Simulation summary

According to PBEsol, FeNiPtCu in Pmmm has a minimum eigenvalue of the electron-phonon resistivity tensor ρe-ph at 300 K of 3.30 uOhm cm, an average transport spin polarization P (phonon scattering only) of 87 %, a magnitude of the mean phonon-limited current spin polarization of 87 % and a maximum current spin polarization in any direction (electron–phonon scattering only) of 90 %. According to r²SCAN, WTi2MgN4 in P6_3/mmc has a shear modulus μ of 160 GPa and a Young's modulus of 395 GPa. According to r²SCAN, the (110) surface of Gd4Ga2O9 in P21/c has a specific surface energy of 1.12 J/m2. At the PBEsol level, Nb13ZrN in P4/mmm shows a logarithmic average phonon frequency ω_log of 14.1 meV, an intrinsic London penetration depth of 48 nm, a ξ_clean of 18 nm, a relative spread of the superconducting gap Δk across the Fermi surface of 28 % and a λ⟨ω²⟩ of 378 meV².